{"compound": "clean surface of HfO2 in the amorphous phase", "system": "O atom (in C2H5O; bonded to C, and to Hf of the surface; accepting an H bond from O) of reacted EtOH (split into C2H5O (on Hf) and H (on O)), coverage 0.84 per nm²", "method": "r2SCAN on r2SCAN+rVV10 geometries", "remark": "one small patch, and a learned potential made the glass; other products may be lower", "ground-state q_Bader(O) [e]": -1.23, "atoms-in-molecules (AIM) charge on O with the core vacancy present and its charge counted [e]": -0.72, "ΔN_Bader of the adsorbate (core-hole state minus ground state, overestimates charge transfer)": 0.28}